First-principles data

Q: What does r²SCAN give for FeRu4In5 (P4/mmm) (at 7.5 GPa)?
A: The density of electronic states g(E) within roughly 0.2 eV on either side of the Fermi level is 0.851 states/eV per atom, the spin polarization P close to the Fermi level is -25.16 % and the maximum site-projected spin moment is 2.428 μ_B.

Task: estimate the r²SCAN result for TiTa2Ge6 (#21) (+1.6% uniaxial strain along [001]).
Answer: density of electronic states g(E) within roughly 0.2 eV on either side of the Fermi level 0.262 states/eV per atom and longitudinal stress in uniaxial tension (+) or compression (−) 5.503 GPa

Q: What does r²SCAN give for K2VCl5Br (I4mm)?
A: The density of electronic states g(E) within roughly 0.2 eV on either side of the Fermi level is 0.511 states/eV per atom, the spin polarization P close to the Fermi level is 100 % and the maximum site-projected spin moment is 1.106 μ_B.

Q: What does LDA give for KS (P63/mmc) (started as wurtzite)?
A: The density of electronic states g(E) within roughly 0.2 eV on either side of the Fermi level is 3.301 states/eV per atom and the average electron speed at the Fermi level is 0.725 10⁵ m/s.

Task: estimate the r²SCAN result for Mo3MnAl2C2 (#156).
Answer: density of electronic states g(E) within roughly 0.2 eV on either side of the Fermi level 0.457 states/eV per atom, spin polarization P close to the Fermi level -17.73 % and maximum site-projected spin moment 2.585 μ_B

Q: What does MS-B86bl give for MoAl2 (#139) (on the lattice of CoAl2)?
A: The density of electronic states g(E) within roughly 0.2 eV on either side of the Fermi level is 0.808 states/eV per atom and the average electron speed at the Fermi level is 3.368 10⁵ m/s.

Q: What does r²SCAN give for Mn2IrNi3Ga2 (#115)?
A: The density of electronic states g(E) within roughly 0.2 eV on either side of the Fermi level is 0.376 states/eV per atom, the spin polarization P close to the Fermi level is -14.30 % and the maximum site-projected spin moment is 3.721 μ_B.

Task: estimate the GGA-PBEsol result for Mg2Sc2Li (#139) (+1% biaxial strain in the (100) plane).
Answer: density of electronic states g(E) within roughly 0.2 eV on either side of the Fermi level 1.045 states/eV per atom, ΔE vs. the undeformed cell 0.836 meV atom⁻¹ and direction-averaged in-plane stress σip (positive for tension) 0.629 GPa

Task: estimate the r²SCAN result for Y3Au2Mg3 (#189).
Answer: density of electronic states g(E) within roughly 0.2 eV on either side of the Fermi level 0.824 states/eV per atom

Task: estimate the GGA-PBEsol result for Ba2TiSnS6 (P4mm) (-1.6% biaxial strain in the (001) plane).
Answer: density of electronic states g(E) within roughly 0.2 eV on either side of the Fermi level 0.253 states/eV per atom

Q: What does GGA-PBEsol give for LaAuZnBi2 (#156) (remark: doubtful: the average over energy may be far from the value at the Fermi level itself, and can even change the other way)?
A: The density of electronic states g(E) within roughly 0.2 eV on either side of the Fermi level is 0.068 states/eV per atom.

Task: estimate the N12 result for A7 P (-1% uniaxial strain along [1-100]).
Answer: density of electronic states g(E) within roughly 0.2 eV on either side of the Fermi level 0.163 states/eV per atom and average electron speed at the Fermi level 6.266 10⁵ m/s

Q: What does OFR2 give for AuTaS3 (#63) (at 8 GPa)?
A: The density of electronic states g(E) within roughly 0.2 eV on either side of the Fermi level is 0.048 states/eV per atom.

Q: What does r²SCAN give for Pd5Cu (P4/mmm)?
A: The density of electronic states g(E) within roughly 0.2 eV on either side of the Fermi level is 1.632 states/eV per atom.

Task: estimate the r²SCAN result for WRu4NiAl2 (#166) (+1.2% biaxial strain in the (10-10) plane).
Answer: density of electronic states g(E) within roughly 0.2 eV on either side of the Fermi level 0.663 states/eV per atom, ΔE vs. the undeformed cell 5.568 meV atom⁻¹ and direction-averaged in-plane stress σip (positive for tension) 5.394 GPa

Task: estimate the HSE result for CsKAl2Pb2 (#99) (remark: doubtful: the k-mesh, or the interpolation on it, may be too coarse).
Answer: density of electronic states g(E) within roughly 0.2 eV on either side of the Fermi level 0.093 states/eV per atom

Task: estimate the SCAN result for MoTaS2Se2 (#187).
Answer: density of electronic states g(E) within roughly 0.2 eV on either side of the Fermi level 0.475 states/eV per atom

Q: What does r²SCAN give for HfRuNiSi2 (#66)?
A: The density of electronic states g(E) within roughly 0.2 eV on either side of the Fermi level is 0.393 states/eV per atom.

Q: What does HSE give for Mg4CuPdGe2 (P-6m2) (+2% uniaxial strain along [1-100])?
A: The density of electronic states g(E) within roughly 0.2 eV on either side of the Fermi level is 0.260 states/eV per atom.

Q: What does r²SCAN give for MnPd3Zn4 (#123)?
A: The density of electronic states g(E) within roughly 0.2 eV on either side of the Fermi level is 0.415 states/eV per atom, the spin polarization P close to the Fermi level is -11.78 % and the maximum site-projected spin moment is 3.516 μ_B.

Q: What does r²SCAN give for V6PdPt (#200)?
A: The density of electronic states g(E) within roughly 0.2 eV on either side of the Fermi level is 1.410 states/eV per atom.

Task: estimate the rMGGAC result for MnCdS2 (#115) (on the lattice of MnCoS2).
Answer: density of electronic states g(E) within roughly 0.2 eV on either side of the Fermi level 0.090 states/eV per atom, spin polarization P close to the Fermi level -39.79 % and maximum site-projected spin moment 4.159 μ_B

Task: estimate the LAK result for Pd2Al3 (P63/mmc) (at 6 GPa).
Answer: density of electronic states g(E) within roughly 0.2 eV on either side of the Fermi level 0.363 states/eV per atom

Q: What does r²SCAN give for PdNiIn2Bi (#156) (+0.75% biaxial strain in the (10-10) plane)?
A: The density of electronic states g(E) within roughly 0.2 eV on either side of the Fermi level is 0.482 states/eV per atom and the direction-averaged in-plane stress σip (positive for tension) is 0.535 GPa.

Q: What does GGA-PBEsol give for YNb2Al4 (#139)?
A: The density of electronic states g(E) within roughly 0.2 eV on either side of the Fermi level is 0.558 states/eV per atom, the G_Hill is 79.46 GPa, the Young's modulus E in the Hill approximation is 194.9 GPa, the elastic stiffness coefficient c11 is 210.3 GPa, the elastic stiffness coefficient c12 is 91.34 GPa and the elastic stiffness coefficient c13 is 68.11 GPa.

Task: estimate the HSE result for RuPt4NiGe4 (#38).
Answer: density of electronic states g(E) within roughly 0.2 eV on either side of the Fermi level 0.336 states/eV per atom

Task: estimate the GGA-PBEsol result for Fr2CuCl5 (#123) (+1.5% biaxial strain in the (001) plane).
Answer: density of electronic states g(E) within roughly 0.2 eV on either side of the Fermi level 0.499 states/eV per atom, spin polarization P close to the Fermi level 50.43 %, ΔE vs. the undeformed cell 0.369 meV atom⁻¹ and direction-averaged in-plane stress σip (positive for tension) 0.161 GPa

Task: estimate the GGA-PBEsol result for ZrNbMn4 (#216) (spins up-up-down-down).
Answer: density of electronic states g(E) within roughly 0.2 eV on either side of the Fermi level 1.823 states/eV per atom, maximum site-projected spin moment 0.000 μ_B and energy difference ΔE with respect to the FM-initialised solution 18.47 meV per Mn atom

Task: estimate the HSE result for Sc4Ir3 (#166) (+1% uniaxial strain along [11-20]).
Answer: density of electronic states g(E) within roughly 0.2 eV on either side of the Fermi level 0.552 states/eV per atom, ΔE vs. the undeformed cell 0.681 meV atom⁻¹ and longitudinal stress in uniaxial tension (+) or compression (−) 1.167 GPa

Task: estimate the TM result for C15 NbCr2 (Fd-3m) (+2% uniaxial strain along [110]).
Answer: density of electronic states g(E) within roughly 0.2 eV on either side of the Fermi level 1.087 states/eV per atom

Q: What does v2-sregTM give for Ni2SSe2 (#166)?
A: The density of electronic states g(E) within roughly 0.2 eV on either side of the Fermi level is 0.648 states/eV per atom.

Task: estimate the r²SCAN result for Co2NiCu2 (#12) (+1% uniaxial strain along [010]).
Answer: density of electronic states g(E) within roughly 0.2 eV on either side of the Fermi level 0.707 states/eV per atom, spin polarization P close to the Fermi level -60.60 % and maximum site-projected spin moment 1.901 μ_B